Computed values

interstitial H near the interface of amorphous Hf0.5Zr0.5O2 on amorphous SiO2, 4.5 Å into the amorphous Hf0.5Zr0.5O2 from interface 1, bonded to 1 O at charge +2, bonded to 1 Hf + 1 Zr at charge -2
functional: HSE06
remark: one site in one model; a metastable level; the glass itself may hold the carrier; the H stays a proton, with its electrons on the stack's own atoms; this method missed its lab check
transition level above valence band of amorphous Hf0.5Zr0.5O2 (+1/0): 5.27 eV
transition level below conduction band of amorphous Hf0.5Zr0.5O2 (+1/0): 0.04 eV
transition level above valence band of amorphous SiO2 (+1/0): 5.98 eV
transition level below conduction band of amorphous SiO2 (+1/0): 1.50 eV